Relaxed structures from a DFT study of interstitial Ga at the 90° Shockley partial in Si (Fd-3m)

They can include metastable forms and reference structures, such as a clean host or a free molecule. Learned potentials proposed many of the starting structures, and made any amorphous part.

The defect in the dipole's cell (GaSi576, charge +1), relaxed in r2SCAN:
577
Lattice="18.8602 -18.9094 0.0129 21.0645 18.9094 -0.0214 0 0 15.3992" pbc="T T T"
Si 19.647 -16.153 0.017
Si 21.834 -15.348 0.019
Si 15.075 -12.993 0.013
Si 21.738 -12.993 0.013
Si 17.295 -12.202 0.016
Si 23.922 -12.164 0.011
Si 10.541 -9.848 0.008
Si 17.261 -9.838 0.011
Si 23.894 -9.824 0.007
Si 19.486 -9.054 0.01
Si 19.515 -6.694 0.01
Si 8.259 -5.881 0.007
Si 15.069 -5.898 0.004
Si 21.742 -5.905 0.006
Si 28.328 -5.947 0.02
Si 28.359 -3.607 0.024
Si 34.788 -3.596 0.005
Si 15.167 -3.532 0.003
Si 21.843 -3.546 0.005
Si 3.694 -2.761 0.015
Si 17.439 -2.757 0.003
Si 24.076 -2.757 -0.004
Si 17.734 -0.407 0.011
Si 1.134 0.4 0.005
Si 20.254 2.748 0.004
Si 34.018 2.738 -0.001
Si 7.344 2.79 -0.001
Si 13.744 2.896 0.016
Si 29.31 3.434 0.03
Si 22.503 3.541 0.002
Si 15.952 3.607 0.006
Si 36.235 3.553 0.002
Si 29.351 5.833 0.015
Si 16.013 5.943 0.008
Si 22.613 5.899 0.001
Si 18.222 6.714 0.001
Si 24.857 6.676 0.003
Si 24.891 9.042 0.001
Si 11.642 9.065 -0.01
Si 18.245 9.061 0.003
Si 13.846 9.83 0.025
Si 20.458 9.838 -0.006
Si 27.125 9.828 0.011
Si 20.432 12.19 -0.014
Si 27.105 12.203 -0.001
Si 16.007 12.967 0.002
Si 22.638 12.987 -0.009
Si 22.553 15.344 -0.015
Si 18.101 16.128 -0.003
Si 30.572 -2.882 0.143
Si 3.385 -0.4 0.068
Si 7.637 0.428 0.067
Si 13.82 12.165 0.058
Si 13.349 0.614 0.262
Si 31.035 -0.626 0.59
Si 11.137 0.618 1.255
Si 33.223 -0.548 1.64
Si 11.721 -3.424 1.804
Si 10.579 2.869 1.759
Si 16.334 -16.165 1.937
Si 18.532 -15.35 1.948
Si 18.422 -12.995 1.938
Si 25.026 -12.959 1.921
Si 13.896 -12.258 1.935
Si 20.629 -12.202 1.937
Si 13.893 -9.863 1.931
Si 20.593 -9.847 1.932
Si 27.186 -9.819 1.906
Si 16.131 -9.066 1.939
Si 29.404 -9.094 1.925
Si 9.425 -9.034 1.939
Si 22.801 -9.047 1.934
Si 29.396 -6.774 1.933
Si 16.165 -6.688 1.941
Si 22.825 -6.698 1.931
Si 9.434 -6.632 1.928
Si 18.41 -5.91 1.936
Si 25.04 -5.917 1.923
Si 11.687 -5.824 1.867
Si 25.122 -3.567 1.924
Si 4.842 -3.537 1.947
Si 18.513 -3.546 1.939
Si 20.763 -2.754 1.928
Si 27.337 -2.8 1.95
Si 14.057 -2.701 1.907
Si 21.036 -0.402 1.911
Si 27.569 -0.445 1.87
Si 23.306 0.388 1.86
Si 37.814 0.4 1.865
Si 23.612 2.736 1.915
Si 4.082 2.759 1.933
Si 16.964 2.757 1.935
Si 19.189 3.548 1.931
Si 25.904 3.488 1.91
Si 32.695 3.459 1.871
Si 6.232 3.608 1.904
Si 12.712 3.731 1.92
Si 19.293 5.904 1.927
Si 25.982 5.865 1.917
Si 32.704 5.856 1.899
Si 12.734 6.039 1.929
Si 14.948 6.741 1.933
Si 21.519 6.694 1.926
Si 8.343 6.768 1.861
Si 28.263 9.03 1.935
Si 14.952 9.07 1.944
Si 21.556 9.052 1.924
Si 23.781 9.842 1.924
Si 17.15 9.853 1.928
Si 17.118 12.198 1.925
Si 23.761 12.206 1.922
Si 19.323 12.961 1.912
Si 25.983 13.006 1.925
Si 19.247 15.303 1.891
Si 21.423 16.13 1.909
Si 21.161 18.494 1.895
Si 31.588 -6.002 2.021
Si 33.72 -2.836 1.956
Si 7.064 -2.706 1.955
Si 14.529 -0.373 2.007
Si 4.497 0.414 1.998
Si 16.745 0.402 1.959
Si 30.366 2.646 2.013
Si 28.242 6.63 1.955
Si 31.559 -3.674 2.093
Si 6.806 -0.339 2.105
Si 29.76 0.332 2.301
Si 11.236 -0.342 3.461
Si 32.486 0.751 3.639
Ga 34.793 0.256 3.747
Si 9.471 3.685 3.695
Si 26.086 -9.072 3.838
Si 12.773 -9.031 3.845
Si 26.085 -6.746 3.848
Si 12.791 -6.631 3.823
Si 21.837 -3.556 3.85
Si 24.063 -2.765 3.846
Si 10.661 -2.649 3.752
Si 36.984 -0.53 3.828
Si 24.276 -0.41 3.821
Si 1.13 0.4 3.847
Si 26.492 0.365 3.77
Si 13.685 2.783 3.826
Si 33.848 2.78 3.823
Si 36.193 3.448 3.839
Si 22.517 3.538 3.842
Si 22.625 5.901 3.845
Si 9.451 6.01 3.763
Si 24.871 6.681 3.841
Si 18.235 9.042 3.849
Si 24.909 9.056 3.844
Si 20.423 12.183 3.848
Si 27.148 12.251 3.846
Si 22.628 12.977 3.846
Si 22.535 15.333 3.842
Si 18.187 16.041 3.849
Si 19.658 -16.152 3.869
Si 21.841 -15.344 3.87
Si 15.036 -13.061 3.859
Si 21.736 -12.994 3.861
Si 17.27 -12.246 3.861
Si 23.928 -12.196 3.856
Si 10.54 -9.859 3.86
Si 17.248 -9.871 3.858
Si 23.887 -9.854 3.854
Si 19.476 -9.076 3.857
Si 19.511 -6.712 3.855
Si 28.299 -6.043 3.853
Si 15.052 -5.871 3.862
Si 21.736 -5.913 3.854
Si 8.322 -5.802 3.863
Si 28.309 -3.736 3.861
Si 34.838 -3.582 3.875
Si 15.125 -3.493 3.868
Si 8.314 -3.388 3.853
Si 3.668 -2.77 3.864
Si 17.418 -2.744 3.865
Si 3.358 -0.408 3.869
Si 17.718 -0.394 3.92
Si 13.431 0.426 3.9
Si 19.988 0.397 3.87
Si 20.266 2.748 3.852
Si 26.972 2.692 3.87
Si 7.299 2.893 3.856
Si 15.9 3.555 3.855
Si 29.348 5.822 3.909
Si 15.991 5.908 3.857
Si 18.205 6.691 3.851
Si 31.594 6.651 3.85
Si 11.644 6.776 3.85
Si 11.639 9.097 3.857
Si 13.857 9.823 3.875
Si 20.447 9.83 3.851
Si 27.147 9.859 3.852
Si 13.844 12.149 3.907
Si 16.023 12.973 3.857
Si 30.439 -2.866 4.024
Si 29.309 3.42 3.966
Si 7.712 0.604 4.122
Si 29.856 -0.619 4.527
Si 9.913 0.609 5.124
Si 27.651 -0.622 5.53
Si 10.448 2.853 5.627
Si 11.711 -3.435 5.738
Si 33.355 -0.448 5.722
Si 8.357 6.748 5.713
Si 16.317 -16.171 5.797
Si 18.521 -15.359 5.791
Si 18.414 -13.002 5.79
Si 25.024 -12.945 5.795
Si 13.936 -12.213 5.783
Si 20.623 -12.21 5.787
Si 20.584 -9.856 5.785
Si 13.914 -9.834 5.766
Si 27.192 -9.829 5.758
Si 16.148 -9.053 5.78
Si 22.791 -9.064 5.778
Si 29.398 -9.066 5.792
Si 9.423 -9.041 5.789
Si 16.178 -6.684 5.775
Si 22.809 -6.719 5.78
Si 29.391 -6.744 5.799
Si 9.432 -6.642 5.785
Si 31.596 -6.002 5.839
Si 18.421 -5.909 5.779
Si 25.019 -5.95 5.774
Si 11.68 -5.832 5.762
Si 4.827 -3.555 5.782
Si 25.072 -3.616 5.777
Si 18.527 -3.55 5.777
Si 27.28 -2.905 5.769
Si 20.775 -2.754 5.777
Si 33.696 -2.804 5.772
Si 7.034 -2.709 5.77
Si 14.017 -2.696 5.817
Si 21.054 -0.403 5.788
Si 4.331 0.407 5.825
Si 16.585 0.408 5.843
Si 23.29 0.401 5.77
Si 37.838 0.4 5.793
Si 23.591 2.75 5.777
Si 4.085 2.771 5.784
Si 16.951 2.75 5.782
Si 19.185 3.541 5.774
Si 25.864 3.525 5.775
Si 6.24 3.63 5.8
Si 12.66 3.586 5.753
Si 32.817 3.569 5.821
Si 12.703 5.931 5.76
Si 19.291 5.9 5.775
Si 25.966 5.891 5.776
Si 32.764 5.926 5.786
Si 14.914 6.699 5.782
Si 21.52 6.684 5.772
Si 28.221 6.663 5.805
Si 14.935 9.039 5.797
Si 21.556 9.043 5.774
Si 28.254 9.049 5.784
Si 17.142 9.823 5.774
Si 23.781 9.829 5.771
Si 17.122 12.167 5.771
Si 23.756 12.193 5.77
Si 19.323 12.954 5.785
Si 25.975 12.991 5.77
Si 19.256 15.3 5.799
Si 21.434 16.132 5.779
Si 21.206 18.502 5.787
Si 31.565 -3.679 5.888
Si 6.538 -0.374 5.882
Si 14.264 -0.334 5.945
Si 30.611 2.692 5.885
Si 31.162 0.371 6.206
Si 9.819 -0.373 7.309
Si 26.751 0.332 7.542
Si 10.411 -2.681 7.595
Si 24.434 -0.414 7.639
Si 34.518 0.402 7.569
Si 9.467 3.676 7.587
Si 9.442 5.999 7.64
Si 19.652 -16.152 7.723
Si 21.838 -15.346 7.72
Si 15.074 -12.995 7.713
Si 21.74 -12.991 7.713
Si 17.295 -12.203 7.715
Si 23.925 -12.161 7.711
Si 10.541 -9.85 7.719
Si 17.261 -9.838 7.711
Si 23.897 -9.82 7.706
Si 12.783 -9.056 7.695
Si 19.486 -9.054 7.71
Si 26.104 -9.039 7.683
Si 12.814 -6.669 7.672
Si 19.515 -6.694 7.71
Si 26.122 -6.7 7.698
Si 8.259 -5.881 7.709
Si 15.069 -5.899 7.703
Si 21.742 -5.905 7.706
Si 28.336 -5.934 7.72
Si 28.377 -3.589 7.727
Si 34.804 -3.626 7.687
Si 8.188 -3.509 7.699
Si 15.166 -3.532 7.702
Si 21.843 -3.546 7.707
Si 3.695 -2.762 7.726
Si 17.438 -2.757 7.702
Si 24.077 -2.757 7.7
Si 17.734 -0.407 7.71
Si 36.726 -0.425 7.661
Si 19.97 0.399 7.692
Si 20.253 2.749 7.704
Si 27.006 2.692 7.665
Si 34.016 2.731 7.708
Si 7.343 2.79 7.701
Si 13.744 2.896 7.714
Si 29.31 3.433 7.749
Si 22.504 3.542 7.703
Si 15.952 3.607 7.704
Si 36.234 3.551 7.706
Si 29.351 5.832 7.719
Si 16.013 5.943 7.707
Si 22.613 5.9 7.702
Si 11.646 6.741 7.681
Si 18.222 6.714 7.701
Si 24.857 6.675 7.704
Si 31.591 6.664 7.709
Si 24.891 9.042 7.702
Si 11.641 9.063 7.688
Si 18.245 9.062 7.704
Si 13.846 9.827 7.722
Si 20.459 9.836 7.703
Si 27.125 9.827 7.712
Si 20.433 12.186 7.71
Si 27.105 12.202 7.701
Si 16.015 12.946 7.685
Si 22.639 12.985 7.699
Si 22.555 15.342 7.704
Si 18.108 16.122 7.689
Si 3.391 -0.401 7.799
Si 1.143 0.402 7.768
Si 7.636 0.428 7.772
Si 13.822 12.16 7.754
Si 30.592 -2.856 7.853
Si 13.349 0.614 7.961
Si 31.118 -0.616 8.389
Si 11.138 0.617 8.954
Si 33.339 -0.594 9.342
Si 11.722 -3.425 9.504
Si 10.579 2.868 9.459
Si 16.327 -16.149 9.644
Si 18.529 -15.347 9.645
Si 18.424 -12.99 9.638
Si 25.025 -12.959 9.621
Si 13.895 -12.256 9.636
Si 20.631 -12.199 9.636
Si 13.892 -9.863 9.627
Si 20.596 -9.844 9.632
Si 27.185 -9.819 9.605
Si 16.131 -9.064 9.637
Si 29.403 -9.096 9.624
Si 9.425 -9.032 9.644
Si 22.804 -9.044 9.632
Si 29.398 -6.776 9.63
Si 16.164 -6.688 9.639
Si 22.829 -6.694 9.63
Si 9.434 -6.631 9.63
Si 18.41 -5.909 9.635
Si 25.045 -5.913 9.623
Si 11.688 -5.825 9.567
Si 25.132 -3.561 9.624
Si 18.512 -3.545 9.638
Si 33.743 -2.885 9.628
Si 20.762 -2.753 9.628
Si 14.057 -2.702 9.606
Si 21.035 -0.401 9.612
Si 27.595 -0.433 9.58
Si 23.305 0.388 9.563
Si 37.706 0.399 9.617
Si 23.61 2.736 9.616
Si 4.083 2.759 9.636
Si 16.963 2.757 9.634
Si 32.724 3.391 9.628
Si 19.188 3.55 9.631
Si 25.902 3.489 9.614
Si 6.233 3.609 9.605
Si 12.713 3.731 9.62
Si 32.716 5.807 9.617
Si 19.291 5.906 9.628
Si 25.981 5.865 9.619
Si 12.734 6.038 9.629
Si 14.948 6.741 9.632
Si 21.518 6.692 9.628
Si 8.343 6.768 9.56
Si 21.555 9.05 9.631
Si 28.264 9.03 9.635
Si 14.951 9.068 9.643
Si 23.779 9.841 9.626
Si 17.149 9.853 9.628
Si 17.113 12.198 9.627
Si 23.76 12.205 9.628
Si 19.309 12.984 9.624
Si 25.983 13.005 9.628
Si 19.214 15.335 9.619
Si 21.401 16.138 9.616
Si 21.084 18.496 9.625
Si 31.591 -6.011 9.718
Si 4.843 -3.539 9.654
Si 27.349 -2.79 9.654
Si 7.064 -2.705 9.658
Si 14.529 -0.373 9.706
Si 4.504 0.416 9.716
Si 16.745 0.402 9.658
Si 30.374 2.645 9.726
Si 28.241 6.631 9.657
Si 31.571 -3.686 9.786
Si 6.811 -0.338 9.813
Si 29.786 0.343 10.028
Si 11.239 -0.342 11.16
Si 34.257 0.345 11.375
Si 9.472 3.685 11.395
Si 26.087 -9.072 11.537
Si 12.775 -9.032 11.544
Si 26.087 -6.745 11.547
Si 12.792 -6.632 11.522
Si 21.841 -3.552 11.549
Si 24.067 -2.762 11.544
Si 10.664 -2.649 11.452
Si 24.283 -0.408 11.521
Si 36.568 -0.418 11.492
Si 1.098 0.399 11.549
Si 26.5 0.367 11.473
Si 33.985 2.71 11.522
Si 13.685 2.784 11.526
Si 22.515 3.537 11.542
Si 36.21 3.533 11.535
Si 22.624 5.898 11.545
Si 9.45 6.009 11.463
Si 31.601 6.64 11.548
Si 24.869 6.681 11.541
Si 11.642 6.774 11.55
Si 24.909 9.056 11.544
Si 27.15 12.249 11.545
Si 22.62 12.982 11.547
Si 22.521 15.338 11.543
Si 18.108 16.144 11.541
Si 19.651 -16.15 11.569
Si 21.836 -15.344 11.569
Si 15.065 -13.011 11.556
Si 21.734 -12.994 11.561
Si 17.289 -12.215 11.56
Si 23.926 -12.196 11.556
Si 10.544 -9.865 11.559
Si 23.887 -9.853 11.553
Si 17.261 -9.85 11.557
Si 19.486 -9.062 11.556
Si 19.517 -6.703 11.555
Si 28.302 -6.044 11.55
Si 15.053 -5.871 11.562
Si 21.741 -5.907 11.553
Si 8.323 -5.8 11.562
Si 28.322 -3.738 11.559
Si 34.812 -3.601 11.583
Si 15.125 -3.494 11.568
Si 8.317 -3.388 11.553
Si 3.658 -2.769 11.565
Si 17.417 -2.743 11.564
Si 3.337 -0.409 11.57
Si 17.716 -0.394 11.619
Si 13.434 0.426 11.599
Si 19.985 0.397 11.569
Si 20.264 2.749 11.552
Si 26.975 2.695 11.572
Si 7.3 2.893 11.556
Si 15.9 3.556 11.555
Si 29.349 5.825 11.61
Si 15.99 5.909 11.558
Si 18.203 6.696 11.552
Si 18.231 9.048 11.553
Si 11.637 9.093 11.556
Si 13.854 9.817 11.575
Si 20.442 9.837 11.552
Si 27.147 9.858 11.552
Si 13.839 12.139 11.607
Si 20.412 12.193 11.55
Si 16.014 12.965 11.563
Si 30.455 -2.871 11.718
Si 29.311 3.428 11.67
Si 7.724 0.606 11.822
Si 29.885 -0.623 12.217
Si 9.921 0.61 12.824
Si 27.678 -0.621 13.22
Si 10.451 2.855 13.327
Si 11.712 -3.436 13.438
Si 33.403 -0.417 13.418
Si 37.688 0.391 13.421
Si 8.357 6.748 13.412
Si 16.303 -16.157 13.485
Si 18.512 -15.359 13.491
Si 18.413 -13 13.488
Si 25.023 -12.945 13.494
Si 13.939 -12.207 13.481
Si 20.622 -12.21 13.487
Si 20.585 -9.855 13.484
Si 13.914 -9.831 13.468
Si 27.192 -9.83 13.457
Si 22.792 -9.063 13.478
Si 29.397 -9.067 13.491
Si 9.423 -9.038 13.481
Si 16.149 -9.049 13.48
Si 16.178 -6.682 13.476
Si 22.81 -6.717 13.479
Si 29.392 -6.746 13.498
Si 9.433 -6.64 13.482
Si 31.597 -6.003 13.539
Si 18.422 -5.907 13.479
Si 25.021 -5.948 13.472
Si 11.682 -5.833 13.462
Si 4.827 -3.555 13.476
Si 25.077 -3.614 13.474
Si 18.527 -3.549 13.476
Si 27.286 -2.904 13.461
Si 20.775 -2.753 13.475
Si 33.694 -2.78 13.487
Si 7.034 -2.709 13.467
Si 14.018 -2.696 13.517
Si 21.053 -0.403 13.486
Si 4.339 0.409 13.509
Si 16.585 0.408 13.544
Si 23.289 0.401 13.466
Si 23.59 2.749 13.476
Si 4.084 2.771 13.481
Si 16.951 2.75 13.482
Si 19.184 3.541 13.474
Si 25.861 3.526 13.473
Si 32.847 3.52 13.472
Si 6.239 3.63 13.499
Si 12.662 3.588 13.453
Si 12.703 5.932 13.461
Si 19.29 5.9 13.475
Si 25.965 5.891 13.475
Si 32.778 5.892 13.467
Si 14.915 6.7 13.483
Si 21.52 6.683 13.47
Si 28.219 6.665 13.503
Si 14.934 9.04 13.499
Si 21.555 9.042 13.469
Si 28.255 9.05 13.484
Si 17.138 9.831 13.48
Si 23.78 9.829 13.469
Si 17.111 12.177 13.481
Si 23.755 12.194 13.464
Si 19.303 12.986 13.473
Si 25.975 12.99 13.467
Si 19.215 15.343 13.47
Si 21.405 16.143 13.47
Si 21.103 18.504 13.45
Si 31.573 -3.682 13.586
Si 6.543 -0.374 13.573
Si 14.264 -0.334 13.646
Si 30.622 2.69 13.576
Si 31.208 0.383 13.839
Si 9.821 -0.372 15.007
Si 26.75 0.33 15.227
Si 10.412 -2.681 15.294
Si 24.433 -0.414 15.333
Si 34.496 0.407 15.319
Si 9.467 3.677 15.286
Si 9.442 6 15.339
Si 12.783 -9.055 15.396
Si 26.101 -9.045 15.383
Si 12.814 -6.669 15.374
Si 26.116 -6.707 15.398
Si 8.189 -3.509 15.396
Si 36.708 -0.42 15.382
Si 19.97 0.398 15.391
Si 27.006 2.689 15.357
Si 11.646 6.742 15.381
Si 31.59 6.668 15.377
